ZrBaN2 in P4/nmm, tetragonal, (100) slab, 8.3-Å-thick slab by HSE12s -> electron affinity 1.2 eV
Te2Se in P6_3mc, hexagonal, 2D sheet, number of layers: 1 by HISS+SOC (remark: doubtful) -> electron affinity 5.2 eV
Pt4ZrS5Se5 in Cm, monoclinic, 2D sheet, 2L by SCAN+rVV10 (remark: doubtful) -> electron affinity 4.9 eV
Bi2Sb4Se4Te5 in Cm, monoclinic, 2D sheet, 2L by r2SCAN+D3(BJ) (remark: doubtful) -> electron affinity 4.5 eV
Ca2RaAs2 in P-3m1, trigonal, (10-11) slab, 11.2-Å-thick slab by PBEsol -> electron affinity 1.9 eV
WMoVSe6 in Cm, sheet, 1 layer by rVV10 -> electron affinity 5.2 eV
PtRb2H6 in Fm-3m, cubic, (110) slab, 11.9-Å-thick slab by HSE06 -> electron affinity 1.2 eV
MgGa2Te4 in R-3m, sheet, 1 layer by LDA -> electron affinity 4.6 eV
Sn4HfS9Se, neutral point defect V_S (site 9 of 9) in a sheet, 30-atom supercell by r2SCAN -> electron affinity 5.2 eV
CoCl3 (cobalt(III) chloride) in P-31m, trigonal, 2D sheet, 2L by r2SCAN+rVV10 -> electron affinity 5.4 eV
TiCaSb2 in R3m, rhombohedral, (11-20) slab, 4.0-Å-thick slab by HSE06 (remark: doubtful: this k-mesh is coarse for a metal) -> electron affinity 3.5 eV
Sc2Bi2Sb2Te9 in Cm, sheet, 1 layer by HSE06+D3(BJ) -> electron affinity 4.0 eV